With PBEsol on HSE06 geometries, we obtain for a vacancy of Ga in wurtzite GaN (P63mc) (charge -2, spin 1/2, about Cs symmetry, nucleus: Ga with 4 N at 1.92 to 1.96 Å, 1.92 Å from the atom with the most spin, mean of 2 alike) (remark: the isotropic part lacks core polarization) a ⁶⁹Ga isotropic hyperfine coupling of -73.9 MHz and an axial hyperfine coupling constant b of ⁶⁹Ga (with A∥ = a + 2b) of 1.08 MHz.